At the HSE06 hybrid DFT level, a Brᵢ× center in BiBr₆InTl₂ (R3, No. 146) (30-atom cell) (remark: doubtful: a missing or small moment may come from starting with too little spin, or none) shows a theoretical widest gap near the Fermi level of 1.341 eV and a theoretical gap between filled and empty levels of 0.000 eV. Measurements on O4SiSr2 (phase not stated) find a formation enthalpy of -549.99 kcal/mol (298 K). At the HSE06 hybrid DFT level, O₄SiSr₂ (P2₁/m, No. 11) shows an energy of formation of -3.06 eV per atom. At the DFT (PBEsol) level, CeCoLaNNi (Imma, No. 74) shows a net moment of 0.16 μB per atom. At the HSEsol level, a Ni(Fe) center in FePd₆W (P4/mmm, No. 123) (1 in 4) shows a net spin moment of the cell of 14.46 μB and a largest spin moment on one atom of 3.697 μB. At the r2SCAN meta-GGA level, a Pt(Ag) center in AgBaPd (P6̄m2, No. 187) (1 in 12) shows a density of states within about 0.4 eV of the Fermi level of 0.345 states/eV per atom. At the HSEsol level, a Sb(Te) center (site 2 of 2) in BiBr₄Te₂ (P1̄, No. 2) (1 in 8) shows a theoretical gap between filled and empty levels of 0.816 eV, a net spin moment of the cell of 1 μB and a largest spin moment on one atom of 0.324 μB. At the vdW-DF-cx level, a N(O) center (2-fold site) in hexagonal KLiO₄S (1 in 24) (remark: doubtful: it includes the strain energy of another functional's geometry) shows a substitution energy of 4.72 eV. According to WC, the (100) surface of Ag₂AlCo₃ (C2/m, No. 12) (16.2 Å film) (remark: doubtful: it includes the strain energy of another functional's geometry) has a surface energy of 2.02 J/m². At the optB86b-vdW level, a W(Nb) center in BNb₂Ru₆ (Fm3̄m, No. 225) (1 in 8) (remark: doubtful: the average over energy may be far from the value at the Fermi level itself, and can even change the other way) shows a density of states within about 0.4 eV of the Fermi level of 0.704 states/eV per atom. According to HSE06 hybrid DFT, a neutral Sc-on-Bi antisite in a sheet of ScBiTe3 (35-atom cell) has a theoretical widest gap near the Fermi level of 1.912 eV and a theoretical gap between filled and empty levels of 1.912 eV. According to DFT-LDA, SrCaPtAu (F-43m) has an energy of formation of -0.79 eV per atom. According to PBEsol+SOC, CoRuNi2Si2 (Pmn21) has a density of states within about 0.4 eV of the Fermi level of 0.831 states/eV per atom, a largest spin moment on one atom of 0.757 μB and a largest orbital moment on one atom, in size of 0.041 μB. At the DFT (PBEsol) level, CsZn4As3 (P4/mmm) shows a density of states within about 0.4 eV of the Fermi level of 0.082 states/eV per atom. At the HSE12s level, the (112̄0) surface of AgAl₂AuO₄ (P6̄m2, No. 187) (7.2 Å film) shows a theoretical smallest direct gap of 1.663 eV. At the DFT (PBEsol) level, Rh₂Y₂Zn (C2/c, No. 15) (remark: without LO-TO splitting) shows a top optical phonon of 237 cm⁻¹. At the LC-ωPBE level, a Ga(B) center in B₂O₆PtSr (R3̄, No. 148) (1 in 8) shows a theoretical widest gap near the Fermi level of 9.544 eV and a theoretical gap between filled and empty levels of 9.544 eV. According to r2SCAN meta-GGA, CaSr₄Zn (P4/mmm, No. 123) has a lattice constant a of 4.039 Å, a lattice constant c of 16.39 Å, a density of 2.832 g/cm³, a mean distance to the nearest neighbour of 3.719 Å and a mean distance from Sr to its 5 nearest neighbours of 3.758 Å. As measured, Co (Fm-3m) has a mean surface energy of 2.282 J/m² (high temperature, near melting point). According to r2SCAN meta-GGA, the (111) surface of fcc Co (8.0 Å film) has a surface energy of 2.41 J/m². According to HSE06 hybrid DFT, the (010) surface of Al₂Ni₂Ru₃Ti₃ (Amm2, No. 38) (6.2 Å film) has a work function of 4.52 eV. According to r2SCAN+rVV10, CoO₂Pt (R3̄m, No. 166) has a density of states within about 0.4 eV of the Fermi level of 0.148 states/eV per atom. At the HSE06 hybrid DFT level, the (100) surface of MoNi2Si2 (P4/mbm) (6.7 Å film) shows a density of states within about 0.2 eV of the Fermi level of 0.391 states/eV per atom. According to r2SCAN+D3(BJ)-ATM, a Cᵢ× center in CSi₁₁ (P4̄m2, No. 115) (48-atom cell, Si-rich) has a defect formation energy of 1.76 eV. At the r2SCAN+SOC level, a Bi(Nb) center (site 1 of 2) in N₃Nb₂Ta (P3̄m1, No. 164) (1 in 16) shows a density of states within about 0.4 eV of the Fermi level of 0.219 states/eV per atom. At the rMS-RPBEl level, a B(N)× center in BMg₃N₃ (P6₃/m, No. 176) (28-atom cell) shows a net spin moment of the cell of 2 μB and a largest spin moment on one atom of 0.500 μB. According to r2SCAN meta-GGA, a V(As)× center in AsBaPRu₂ (I4mm, No. 107) (25-atom cell, from the pure elements) has a defect formation energy of 4.64 eV. At the r2SCAN meta-GGA level, the (110) surface of Co₂FeNi₂Pt₅ (P2/m, No. 10) (6.9 Å film) shows a surface energy of 2.18 J/m². At the DFT (PBEsol) level, the (10-10) surface of InBiO2 (P63/mmc) (14.5 Å film) shows a theoretical band gap of 0.00 eV. At the sX-LDA level, MgZrRhIn (F-43m) shows a mean electron mass of 0.48 electron masses. According to r2SCAN meta-GGA, the (112̄0) surface of BaLaSi₂Zn₂ (P3̄m1, No. 164) (8.5 Å film) has a mean distance to the nearest neighbour of 2.653 Å, a distance between the film's outermost nuclei of 6.933 Å and a shortest distance between two atoms of 2.327 Å. At the r2SCAN meta-GGA level, the (110) surface of Pb5S3Se2 (I4/mmm) (6.0 Å film) shows an electron affinity of 2.69 eV. At the HSE06 hybrid DFT level, an Ir(Ca) center in powellite (CaMoO₄) (1 in 8) shows a lattice constant a of 5.238 Å, a lattice constant c of 11.34 Å, a mean distance from the doped site to its 8 nearest neighbours of 2.424 Å and a change in volume per atom of -1.130 %. At the r2SCAN meta-GGA level, an Ag(Sc)× center (next to 4 Ag and 9 Sc) in AgRuSc₄ (P4/mmm, No. 123) (24-atom cell) shows a mean outward shift of the defect site's first shell of neighbours of -0.053 Å and a largest shift of a host atom of 0.286 Å.